Computed values

Task: estimate the DFT (r2SCAN) result for hexagonal Mg4RhIrGe2 (P-6m2).
Answer: density of states at the Fermi energy 0.25 per eV per atom

Task: estimate the DFT (r2SCAN) result for hexagonal LuCo6Ge6 (P6/mmm).
Answer: density of states at the Fermi energy 0.24 per eV per atom